Simulation summary

formula	space group	case	method	magnetic moment per atom [μB per atom]
rhombohedral WNb2Mo3Co7	R3m	+1.5% equibiaxial strain in (11-20), other strain components zero	r²SCAN	0.91